{"compound": "CaCo2Sn7", "space_group": "I4/mmm", "method": "PBEsol+DMFT", "maximum long-time d-shell magnetic moment in the paramagnetic phase [μ_B]": 0.126, "largest instantaneous d-shell magnetic moment [μ_B]": 1.363, "m*/m_band": 1.167}
{"compound": "Pd2Co3Pt2Ni", "space_group": "I-4m2", "system": "+1.5% equibiaxial strain in (100), other strain components zero", "method": "r²SCAN", "total magnetic moment per atom [μ_B/atom]": 1.10}